DFT results

Zr5Pt (Cmmm) / r2SCAN / elastic constant C44: 51.5 GPa / elastic constant C55: 29.2 GPa / elastic constant C66: 41.5 GPa
monoclinic K2P2O5F2 (C2/c, #15) / r2SCAN / bandgap pressure coefficient αP: 136 meV/GPa / theoretical band-gap deformation potential dE_g/d ln V: -2.39 eV / theoretical volume deformation potential of the minimum direct band gap: -2.93 eV / bulk modulus (K): 17.5 GPa
triclinic CuMn3Cr2(PO4)6 (P1, #1) / HSE06 / max abs(m) in Mn atomic spheres: 3.25 μ_B / max abs(m) in Cr atomic spheres: 2.51 μ_B / max abs(m) in Cu atomic spheres: 1.15 μ_B / max abs(m) in O atomic spheres: 0.10 μ_B
monoclinic KMoO3F (P2_1/m, #11) / r²SCAN shifted to the HSE06 gap / long-wavelength limit of the optical refractive index n∞: 1.85 / ε∞: 3.44 / refractive index at 589 nm: 1.90 / Δn(λ → ∞): 0.147 / Δn(589 nm): 0.162 / Abbe number: 26
cubic Nb6IrAu (Pm-3, #200) / r2SCAN / K0: 214 GPa
VPd5Pt6 (Cmmm) / r2SCAN / colour parameter L*: 90 / a*: 0.00 / yellowness (b*): 2 / metric chroma C*ab: 2
rhombohedral PrMo6S8 (R-3, #148) / r2SCAN / Bader partial charge averaged over Pr sites: 2.02 e / Bader partial charge averaged over Mo sites: 0.99 e / Bader partial charge averaged over S sites: -0.99 e
tetragonal YbAg2 (I4/mmm, #139) / r2SCAN / unscreened intraband plasma energy: 3.94 eV / ħω of the lowest plasmon: 6.32 eV / plasmonic FOM (−Re ε/Im ε) at 633 nm: 1.0 / total solar absorptance of an opaque surface: 37 % / visible transmittance T_vis at a film thickness of 10 nm: 43 % / spectral width of the hyperbolic regime: 0.00 eV